Simulation summary

| formula | space group | case | theory | remark | result |
|---|---|---|---|---|---|
| alpha-cristobalite SiO2 (101) surface carrying 4.9 × 10¹⁴ single silanols/cm² | - | band of the antisymmetric deformation of CH3 bonded to O (4 modes per cell) at the reacting site after the step O-H* + SiPh(OMe)3 → O-SiPh(OMe)2* + MeOH, 1.6 nm² cell | rev-vdW-DF2 | such values missed their lab check in r2SCAN+rVV10; the product may have lower forms | intensity-weighted harmonic frequency ΣI_iω_i/ΣI_i 1440 1/cm |
| amorphous InGaZnO_x (In/Ga/Zn molar ratio 1/1/4) | - | O atom (bonded to 1 In, 1 Ga and 2 Zn; to 1 In and 2 Zn without the defect; 2.93 Å from the defect) at interstitial H (charge -1; as H on metal; nearest metals Zn at 1.6 Å, Zn at 1.7 Å, Zn at 2.9 Å, Ga at 3.2 Å and In at 3.5 Å) | HSE06 on r2SCAN geometries | such values missed their lab check; a learned potential made the glass; usually not the lowest form at this charge; includes a lasting rearrangement of the glass | nuclear quadrupole coupling constant C_Q of ¹⁷O 2.95 MHz |
| OH-covered 4H-SiC (0001) face (one OH per topmost silicon atom) | - | F atom (bonded to Si of the surface; accepting an H bond from O) of reacted F2 (split into F (on Si) and HF (with H from the slab, with no bond to the surface)), coverage 1.02 per nm² | HSE06 ΔSCF on r2SCAN+rVV10 geometries | an idealized termination; other products may be lower | F 1s core-level binding energy (CLBE, from the surface's pre-adsorption vacuum level, aligned to one measured peak) 690.78 eV |
| Mo3Al | Pm-3n | Ti on Mo's site | PBEsol + defect scattering theory | not checked against measurements | dilute-limit defect resistivity per at.% 6.28 μΩ cm per at.% |
| isolated neutral Rb–Pd diatomic system | - | lowest electronic state found, positive if the Pd end is positive | scalar-relativistic r2SCAN | - | μ at 0.7 Å separation -2.96 D; μ at 0.8 Å separation -2.07 D; μ at 0.9 Å separation -1.84 D; μ at 1 Å separation -2.13 D; μ at 1.1 Å separation -2.44 D; μ at 1.2 Å separation -2.84 D |
| Pd/o-Hf0.5Zr0.5O2/Pd stack in short circuit ((001)-oriented Pca2_1 film, (111)-oriented metal) | - | 8 cation planes thick, ordered alloy, fcc Pd strained to fit the film, abrupt single-domain model, polarization counted from cubic fluorite | LDA on r2SCAN+rVV10 geometries | the same calculation in HSE06 missed its lab check; the electrode is strained by up to 5.4% | electron injection barrier at the electrode from which the polarization points away 2.14 eV; electron Schottky barrier height with polarization pointing toward the interface 2.43 eV; Φp (P pointing away from the interface) 1.85 eV; φBp at the interface where P points from the film into the electrode 1.56 eV |
| isolated neutral Cr–Y diatomic system | - | lowest electronic state found, classical scattering by the repulsive part of the potential, by centre-of-mass energy | scalar-relativistic PBE0 | not checked against measurements | diffusion cross section at 100 eV 3.76 Å²; diffusion cross section at 300 eV 2.39 Å²; diffusion cross section at 1000 eV 1.32 Å²; diffusion cross section at 3000 eV 0.662 Å² |
| adsorbate-free W(110) | - | Si atom (in C2H6Si; bonded to 2 C, and to 3 W of the surface) of the adsorbed product of the step SiMe3* → SiMe2* + Me* (earlier: SiMe3(NMe2) dissociates at its bond to NMe2), coverage 0.88 per nm² | r2SCAN ΔSCF on r2SCAN+rVV10 geometries | its lab check passed, but had no case like this; the product may have lower forms | binding energy Eb of the silicon 2p3/2 level with respect to the Fermi energy after calibration to one experimental line 99.33 eV |
| otherwise H-terminated Si(001)-(2×1) with rebonded SB steps | - | reaction SiCl4(g) → SiCl3* + Cl* (dissociative adsorption) at the two atoms of the upper terrace's last dimer (bare Si and bare Si), 4.73 nm² cell | transition-state theory on HSE06-D3(BJ)//r2SCAN+rVV10 | r2SCAN+rVV10 missed its lab check on barriers; a barrierless path may exist | log₁₀ of the rate of crossing the barrier from the gas, per free site, in s⁻¹, at p = 1 Torr and T = 400 °C 2.1; log₁₀ of the rate of crossing the barrier from the gas, per free site, in s⁻¹, at p = 1 Torr and T = 600 °C 2.1; log₁₀ of the rate of crossing the barrier from the gas, per free site, in s⁻¹, at p = 1 Torr and T = 800 °C 2.1; log₁₀ of the rate of crossing the barrier from the gas, per free site, in s⁻¹, at p = 1 Torr and T = 1000 °C 2.1; log k (base 10, s⁻¹) referenced to the adsorbed state, T = 400 °C 9.2; log k (base 10, s⁻¹) referenced to the adsorbed state, T = 600 °C 9.9 |
| amorphous In-Zn oxide (In:Zn = 1:2) | - | O atom (of a hydroxyl; neighbours Zn at 1.98 Å (which has 4 O), Zn at 2.10 Å (5 O), Zn at 2.14 Å (5 O); H at 0.986 Å; 0.99 Å from the defect) at interstitial H (charge -1; as a hydroxyl; nearest metals Zn at 2.3 Å, Zn at 2.6 Å, Zn at 2.6 Å, Zn at 2.6 Å and Zn at 2.7 Å) | r2SCAN | not checked against measurements; a learned potential made the glass; it may ionize in a larger cell; metals trap two of the electrons, and in HSE06 such forms are almost never as stable as charge +1; without the cell's charged background, about 0.2 eV higher per unit of positive charge; with the core hole its sign may differ | initial-state O 1s core-level binding energy shift relative to the O average in the defect-free film 0.81 eV; initial-state oxygen 1s core-electron binding energy minus that of the same atom without the defect 0.27 eV |
| bcc-W(110)/W2N/bcc-W(110) with a roughly 10 Å melt-quenched W2N layer | - | the lowest in energy of 3 small samples, listed from the bottom up, close-packed rows parallel | PBEsol + spin-orbit coupling + Landauer transport | the same calculation in r2SCAN missed its lab check on sharp joins of pure metals; a learned potential made the glass; the film has reacted with the leads | area-specific resistance 4.15 fΩ m²; electron reflection coefficient R (mean) 75.5 %; Landauer conductance per unit area 0.1818 ×10¹⁵ S/m² |
| gaseous GeH3Cl⁻ | - | doublet, anion of: chlorogermane | ωB97X-D3(BJ) | - | min. Ge-H distance (centre to ligand) 1.558 Å; longest Ge(center)–H(ligand) distance 1.615 Å; internuclear separation R(Ge–Cl) 2.647 Å; narrowest Cl–Ge–H angle 94 degrees; widest angle at germanium between Ge–Cl and Ge–H bonds 155 degrees; minimum H-Ge-H angle 101 degrees |